Simulation summary

Compound & Space group & Case & Method & Result \\
\hline
half-Heusler yttrium platinum antimonide & - & -2.25% strain along the [111] axis, no transverse cell relaxation & GGA-PBEsol & energy relative to the unstrained structure 7.922 meV/atom; applied uniaxial stress (σ > 0 for tension) -4.471 GPa \\
hexagonal Ta$_2$WReP$_4$ & P-6m2 & - & SevenNet-l3i5 (machine-learned potential) & bulk elastic modulus 236 GPa \\
triclinic silver(II) sulphate & P-1 & +3% equibiaxial strain in (010) & r²SCAN & lattice parameter along the a axis 4.856 Å; unit-cell parameter b 4.726 Å; c-axis lattice parameter 8.458 Å; ρ$_{calc}$ 4.001 g cm⁻³; mean nearest-neighbor separation 1.594 Å; shortest S–X distance (X in the first shell) 1.470 Å \\
orthorhombic Sn$_3$GeC$_4$ & Amm2 & - & r²SCAN & mean Sn–neighbor distance (4 nearest neighbors) 2.171 Å \\